| formula | space group | system | theory | substitution energy [eV] |
|---|---|---|---|---|
| Ga3P2As | P3m1 | In substituting for Ga (site 2 of 6), 1 in 24 | PET-OMat-S (machine-learned potential) | 0.43 |
| HfZrB4 | P6/mmm | Ti substituting for Zr, 1 in 4 | HSE06 | 0.26 |